Computed values

an O vacancy with added F near the interface of amorphous Al2O3 on amorphous InGaZn4O7 (1.0 Å into the amorphous InGaZn4O7 from interface 1) was studied in HSE06 hybrid DFT (remark: one site in one model; a lower structure may be missing; not checked against measurements), where its binding energy (positive if bound) relative to interstitial F 7.0 Å into the amorphous InGaZn4O7 (Fermi level at the VBM of amorphous InGaZn4O7) equals 1.37 eV.